We ran r2SCAN meta-GGA on a Fe$_{\mathrm{Ga}}$ center in β-Ga$_2$O$_3$ (space group C2/m) (octahedral Ga site, charge +2, 3 unpaired electrons) and found that its distance of the iron atom from its nominal lattice position is 0.02 angstrom.

We ran r2SCAN meta-GGA on a Fe$_{\mathrm{Al}}$ center in AlAs (defect charge -1, spin magnetic moment 4 μ$_B$) and found that its distance of the iron atom from its nominal lattice position is 0.00 angstrom.